formula & space group & system & theory & remark & result \\
\hline
amorphous 3:1:2 indium-gallium-zinc oxide & - & O atom (bonded to 1 Ga and 2 Zn; to 1 In, 1 Ga and 1 Zn without the defect; 3.96 Å from the defect) at an O vacancy (charge +2; the missing O was bonded to 1 In, 1 Ga and 2 Zn; nearest metals Ga at 1.9 Å, In at 2.4 Å, Zn at 2.4 Å, Zn at 2.9 Å and Zn at 3.0 Å) & HSE06 on r2SCAN geometries & such values missed their lab check; a learned potential made the glass; includes a lasting rearrangement of the glass & quadrupole coupling C_Q of ¹⁷O 3.45 MHz \\
AlCl adsorbed on the clean Cu(111) surface & - & coverage 1.14 per nm², intact & rev-vdW-DF2 & - & shortest bond from adsorbate Al to surface Cu 2.41 Å \\
monoclinic HfO2 & P21/c & vacancy of Hf, net spin 0 μB at charge -2 and 1 μB at charge -3, in a metastable form at charge -2 & HISS & one charge is never the lowest (negative U); a lower electronic state was found; one vibration describes it poorly; such values missed their lab check & Huang Rhys factor (charge -2, from the geometry of charge -3) 63; effective phonon energy (charge -2, along the -2/-3 configuration coordinate) 46 meV; Huang Rhys factor (charge -3, from the geometry of charge -2) 170; effective phonon energy (charge -3, along the -2/-3 configuration coordinate) 28 meV \\
gas-phase reaction InMe2(OMe) → InMe(OMe) + Me & - & - & ωB97M-V//PBE0-D3(BJ) & not checked against measurements & bond dissociation enthalpy at 298 K 265.0 kJ/mol; Gibbs energy of reaction at 298 K and 1 bar 217 kJ/mol; Gibbs energy of reaction at 500 K and 1 bar 183 kJ/mol; Gibbs energy of reaction at 700 K and 1 bar 150 kJ/mol \\
the reaction SiCl2* → SiCl* + Cl* on Ni(111) & - & - & harmonic transition-state theory on RPBE//rev-vdW-DF2 & - & log10 of the forward rate constant in s⁻¹ (200 °C) 10.2; log10 of the forward rate constant in s⁻¹ (300 °C) 10.6; log10 of the forward rate constant in s⁻¹ (400 °C) 10.8; log10 of the backward rate constant in s⁻¹ (300 °C, per site at unit coverages) 7.4; log10 of the reaction probability per collision from the gas (300 °C) 0.0 \\
3C-SiC (F-43m) at a substitutional P doping level of 7.6×10²⁰/cm³ (1.56% of C sites) & - & periodic array of neutral dopants, at the undoped r2SCAN lattice, no spin-orbit coupling & HSE06 on r2SCAN geometries & not checked against measurements & shift of the valence band edge on doping (aligned at the host's cores) -0.007 eV; spectral weight kept by the valence band edge 99 %; share of the valence band edge on P 2.2 %; shift of the conduction band edge on doping (aligned at the host's cores) -0.090 eV; spectral weight kept by the conduction band edge 99 %; share of the conduction band edge on P 1.7 % \\
anatase TiO2 with 1 Si for Ti in 16 formula units & - & stress-free, space group P-4m2 & r2SCAN+rVV10 & not checked against measurements & share of O in the valence band edge 0.96; share of Ti in the conduction band edge 0.98 \\
amorphous InGaZnO4 & - & Zn atom (neighbours O at 1.94, 1.94, 1.95 and 1.98 Å; nearest metal Zn at 3.03 Å; 2.07 Å from the defect) at an O vacancy (charge +2; the missing O was bonded to 1 In, 1 Ga and 1 Zn; nearest metals In at 1.7 Å, Zn at 2.1 Å, Zn at 3.0 Å, Ga at 3.1 Å and Ga at 3.4 Å) & HSE06 ΔSCF on r2SCAN geometries & not checked against measurements; a learned potential made the glass; includes a lasting rearrangement of the glass; without the cell's charged background, about 0.2 eV higher per unit of positive charge & core-level Zn 2p binding-energy shift (relative to its element's mean in the defect-free film) -0.75 eV \\
amorphous 1:1:2 indium-gallium-zinc oxide & - & Ga atom (with a share of the trapped electrons; neighbours O at 1.83, 1.85 and 1.87 Å; nearest metal Ga at 2.56 Å; 1.56 Å from the defect) at an O vacancy (charge 0; the missing O was bonded to 1 In and 2 Ga; nearest metals Ga at 1.5 Å, Ga at 1.6 Å, In at 2.3 Å, Zn at 3.1 Å and Ga at 3.4 Å) & DFT (r2SCAN) & such values missed their lab check; a learned potential made the glass; the sign means little, as η is near 1 & quadrupole coupling C_Q of ⁷¹Ga 8.4 MHz; field-gradient asymmetry η 0.91 \\
monoclinic ZrO2 & P21/c & S on O's site, on the O site with 3 Zr neighbours at a mean 2.09 Å, net spin 0 μB at charge +4 and 1 μB at charge +3 & DD-r2SCAN + one-dimensional multiphonon theory with HSE06 coupling & it has rearranged away from the named sites; one charge is never the lowest (negative U); a lower electronic state was found; one vibration describes it poorly; the host also self-traps holes; the repulsion is overstated; depends on where the coupling is taken; such values missed their lab check badly, and real capture can be far faster & direct multiphonon capture cross-section at 300 K (hole capture at charge +3) 1.1e-21 cm² \\
bare ruthenium(0001) & - & reaction [C3H7O]* + Hf(NMe2)4 → NMe2* + [C3H7O]Hf(NMe2)3 (Hf(NMe2)4 = tetrakis(dimethylamido)hafnium) at a full inhibitor layer of isopropanol (bound by iPrOH → C3H7O* + ½ H2; 3.8 per nm²), less one molecule per cell,, 1.57 nm² cell & rev-vdW-DF2//r2SCAN+rVV10 & not checked against measurements & reaction energy (from the separated reactants to the adsorbed products) -0.31 eV; reaction energy (from the separated reactants to the separated products) 0.02 eV \\
gaseous TaCl4Br & - & name: bromotetrachlorotantalum & ωB97X-D3(BJ) & - & shortest Ta-Cl distance (center to ligand) 2.268 Å; longest Ta-Cl distance (center to ligand) 2.311 Å; Ta-Br distance 2.415 Å; smallest Br-Ta-Cl angle 90 degrees; largest Br-Ta-Cl angle 120 degrees; smallest Cl-Ta-Cl angle 90 degrees \\
(Al, Ta) co-doped rutile TiO$_2$ with 1 Al and 1 Ta on Ti sites in 8 formula units & - & lowest arrangement found, (001) film at +2% biaxial strain, space group Cm, the ideal rutile cell's axes a ≤ b & DFT-LDA & the same calculation in PBEsol on the r2SCAN+rVV10 structure missed its lab check & optical permittivity along a 6.28; optical permittivity along b 6.28; optical permittivity along c 7.52 \\
Ta & Im-3m & free-standing 0.67 nm thick (111) film, 7 atomic layers & DFT (r2SCAN) & magnetic here, unlike the bulk, perhaps spuriously; functionals differ widely on its moments & density of states at the Fermi level 0.550 states/(eV atom) \\
Ta(CH$_3$O)$_2$(ads) on Al$_3$Ta(110) with Al termination & - & - & optB88-vdW//rev-vdW-DF2 & the same calculation in rev-vdW-DF2 missed its lab check & formation energy (against Ta(s), CH4(g), H2O(g) and H2(g)) 0.23 eV \\
Cl-terminated Si(100)-(2×1), one Cl per surface dimer atom & - & reaction MoO2Cl2 → MoO2Cl2(Cl)* (in which the surface's Si-Cl bond parts, with what it took from the surface in brackets), 1.18 nm² cell & rev-vdW-DF2//r2SCAN+rVV10 & not checked against measurements & reaction energy (from the separated reactants to the adsorbed products) -0.38 eV \\